Simulation summary

Within GGA-PBEsol, LaYGa2O6 (space group I-42m) is found to have an electron effective mass of 0.78 m0.